First-principles data

the study of adsorption in HSE06+D4 (starting from r2SCAN's structures) predicts that Ti₂Ni₂In(100) surface (space group P4₂/mnm, #136) has a nitrogen adsorption energy E_ads at the HSE06-D4 level of -2.35 eV, an oxygen adsorption energy E_ads at the HSE06-D4 level of -2.81 eV and an E_ads(N) − E_ads(O) (HSE06+D4) of 0.465 eV.